First-principles data

interstitial H in amorphous InGaZnO4 (cooled at 3 K/ps), 168-atom sample no. 1, Fermi level at the conduction band minimum, against ½H2 / HSE06 (relaxed in HSE06) (remark: a learned potential made the glass; not checked against measurements; includes a lasting rearrangement of the glass) / formation energy at the most stable site (charge -1, as a hydroxyl beside two trapped electrons) 0.21 eV